Calculated properties

| Formula | Symmetry | System | Theory | Remark | Result |
|---|---|---|---|---|---|
| amorphous-phase InGaZnO₄ | - | Zn atom (bonded to 5 O at 1.97 to 2.29 Å), melt-quench model no. 3, without defects | DFT-r2SCAN | such values missed their lab check; a learned potential made the glass | zinc-67 quadrupolar coupling C_Q -14.5 MHz; η (EFG) 0.57 |
| Al_Ni in a-Ni₆₀Nb₄₀ | - | averaged over sites | DFT-r2SCAN | this method missed its lab check; a learned potential made the glass; only 1 site gave a value; sites were chosen for an easy hop of the host's atom | Q − Q_self for the vacancy hop, with Ni as the self-diffusing atom (barrier difference less binding) -0.21 eV |
| the Σ7 (312) twin boundary in B20 CoSi | - | - | LDA + Landauer transport | the same calculation in r2SCAN missed its lab check on pure metals' clean boundaries; sensitive to the cell, as the crystal has few channels; its magnetic state is unsure | spin-up areal resistance 61.4 fΩ m²; spin-down areal resistance 61.4 fΩ m² |
| CuAl2 | I4/mcm | Ni migration by the vacancy mechanism, on Al's site, paired with a vacancy of Al | DFT-r2SCAN | - | transition-state nickel magnetic moment 0.0 Bohr magnetons; relaxation volume at the saddle point -3.7 Å³; closest Ni-Al contact in the saddle-point configuration 2.27 Å; closest Ni-Cu contact in the saddle-point configuration 2.46 Å |
| alpha-quartz silicon(IV) oxide | - | Ge incorporated on the Si sublattice neighboring interstitial O, charge -1, spin 1/2, about C1 symmetry, nucleus: O with 1 Si at 1.70 Å and 1 Ge at 1.91 Å, part of the defect and with the most spin | r2SCAN on HSE06 geometries | in a test radical the isotropic part was over 25% off the all-electron value | isotropic part of the ¹⁷O hyperfine tensor -46.7 MHz; anisotropic ¹⁷O hyperfine coupling constant b (A∥ = a + 2b) -90.1 MHz |
| the reaction Co(iPr-amd)* → Co* + iPr-amd* on Si-terminated CoSi2(111) | - | iPr-amd: N,N'-diisopropylacetamidinate | rev-vdW-DF2 | the saddle has no imaginary mode on a rigid slab | TS Co···N distance (bond cleavage) 2.51 Å; Bader charge on the adsorbate in the transition state (net) -0.87 e; zero-point energy correction to the forward activation energy -0.02 eV |
| Cu at the Σ3 (111)[1-10] symmetric tilt grain boundary in fcc Al | - | one solute atom per 0.83 nm² | DFT-r2SCAN | only its sign was checked against measurements | Rice-Wang strengthening energy per solute atom (positive = strengthening, negative = embrittling), solute in its most stable site on either fracture surface 0.03 eV; change in work of separation per area, solute in the most favourable surface site on either side of the fracture 0.01 J/m2 |
| vapor-phase conversion of GeCl₂ and CH₃ into GeCl and CH₃Cl by an abstraction mechanism | - | - | PW6B95-D3(BJ)//ωB97X-D3(BJ) | - | Δ_rH(298 K) 55.2 kJ/mol |
| reaction Mo(acac)3(g) + 9 H2O2(g) → Mo(s) + 9 CO2(g) + 6 CO(g) + 39/2 H2(g) | - | acac: acetylacetonate | rev-vdW-DF2 | this method missed its lab check, putting depositions too far uphill | ΔE_rxn (electronic) -12.15 eV; reaction free energy at 200 °C with each gas at 1 bar -31.30 eV; reaction free energy at 300 °C with each gas at 1 bar -34.42 eV; reaction free energy at 400 °C with each gas at 1 bar -37.55 eV |
| amorphous In-Ga oxide (In:Ga = 1:2) | - | O atom (bonded to 2 In and 2 Ga; 3.29 Å from the defect) at an O vacancy holding two H (charge +2; as one H on metal and a hydroxyl; the missing O was bonded to 1 In and 2 Ga; nearest metals Ga at 1.8 Å, In at 2.1 Å, Ga at 2.2 Å, In at 3.3 Å and Ga at 3.6 Å) | DFT-r2SCAN | not checked against measurements; a learned potential made the glass; the structure isn't a minimum in HSE06; without the cell's charged background, about 0.2 eV higher per unit of positive charge; with the core hole its sign may differ | O 1s binding energy shift in the initial-state approximation, relative to the O mean in the pristine film 0.52 eV; initial-state contribution to the O 1s binding energy shift, referenced to the same atom with no defect present 0.02 eV |
| heterobilayer of GaS stacked on polar α-In₂Se₃ | - | 2×2/√3×√3 interface, twist θ = 30°, polar sheet strained to commensurability, its P away from GaS, contact on its CN = 6 side | optB86b-vdW | not checked against measurements | layer-layer binding energy 15.81 meV/Å^2; van der Waals gap (distance between facing atomic planes) 3.340 Å; electrostatic potential difference (top vacuum minus bottom vacuum) -0.983 V |
| MoO₂Br₂* + SiI₃* → MoO₂Br* + SiBrI₃* step on the (110) surface of Mo₃Si with Si termination | - | - | RPBE//rev-vdW-DF2 | this method puts whole depositions too far uphill | reaction energy with each species adsorbed separately 0.20 eV |